crystal	space group	system	method	remark	result	experimental value
ordered Ta2.5Nb1.5CN	P3m1	neutral Ta vacancy defect (Vac_Ta) (site 3 of 5), 48 atoms per supercell	DFT-HSE06	-	near-Fermi-level density of states (DOS, window half-width ≈ 0.4 eV) 0.323 states/eV per atom	-
Cu3NiCo (11-20) surface	R3m	7.4 Å thick layer	SOGGA	-	work function Φ 4.38 eV	-
chalcopyrite AgGaS2	I-42d	Ta substituting for Ga, 1 in 10	HISS	-	calculated widest gap in the density of states around EF 2.188 eV; calculated HOMO-LUMO gap 0.727 eV	undoped AgGaS2 (I-42d): band gap = 2.62 eV (298 K)
InNbTaC	P-6m2	-	DFT-HSE06	-	near-Fermi-level density of states (DOS, window half-width ≈ 0.4 eV) 0.336 states/eV per atom	-
V4C2PS	P-6m2	-	DFT-r2SCAN	-	a-axis length 3.092 angstrom; c-axis length 10.74 angstrom	-
Co3FeSc4	-	(100) thin film, parent-cubic {110} orientation, thickness of about 9 Å, with replacement of the outermost cobalt by iridium	DFT-PBEsol	-	work function Φ 4.21 eV	-
Ca3N2 (calcium nitride)	P-3m1	(10-11) slab, 8.9 Å thick layer	DFT-HSE06	-	calculated energy gap 1.51 eV	bulk Ca3N2 (α, anti-bixbyite, Ia-3): band gap = 1.55 eV
SnCu2	P4/nmm	Cd incorporated on the Sn sublattice (Cd_Sn), 1-in-8 replacement	r²SCAN+SOC	-	near-Fermi-level density of states (DOS, window half-width ≈ 0.4 eV) 0.313 states/eV per atom	-
GaPdY2 (110) surface	Fm-3m	7.4 Å thick layer	DFT-r2SCAN	-	work function Φ 3.57 eV	-
Zr2V3Ir	P63/mmc	(10-10) surface, 13.3 Å film	HSE12s	-	near-Fermi-level density of states (DOS, window half-width ≈ 0.2 eV) 0.842 states/eV per atom	-
GaV3C2	P6_3/mmc	-	HSEsol	-	near-Fermi-level density of states (DOS, window half-width ≈ 0.4 eV) 0.383 states/eV per atom	-
Zr2HfS2Te3Se	Cm	-	DFT-PBEsol	doubtful: it includes the strain energy of another functional's geometry	ΔHf -1.15 eV atom⁻¹	-